Simulation summary

Formula, Symmetry, Theory, Remark, Maximum zone-center phonon frequency (no LO-TO splitting) [1/cm]
CaNb2O5, Pmmn, PET-OMat-S (machine-learned potential), without LO-TO splitting, 803
ScInZr2C4, Cmmm, DFT-HSE06, without LO-TO splitting, 646
Au4Ag3, I4/mmm, PET-OMat-S (machine-learned potential), without LO-TO splitting, 150
Cu2HgGeS2Te2, C2, MACE-MPA-0 (machine-learned potential), without LO-TO splitting, 279